DFT results

Within r2SCAN meta-GGA, Ru-doped Σ9 (114)[1$\bar{1}$0] symmetric tilt grain boundary of fcc Cu (substituting for Cu 3.6 Å from the boundary plane, one solute atom per 1.08 nm²) (remark: this method missed its lab check) is found to have an E$_{seg}$ relative to a substitutional site in bulk Cu (negative if bound) of -0.05 eV.